{"compound": "Zn2SrF6(010)", "space_group": "C2/m", "system": "d_slab = 8.0 Å", "method": "N12", "electron affinity χ [eV]": 2.62}
{"compound": "SnPdS4", "space_group": "P2/m", "system": "free-standing 2D crystal, 2 monolayers", "method": "DFT-LDA", "electron affinity χ [eV]": 5.62}